Formula  Space group  Functional  ρλ product along the least favorable axis [×10⁻¹⁶ Ω m²]
B4IrW  P-6m2  DFT-r2SCAN  17.4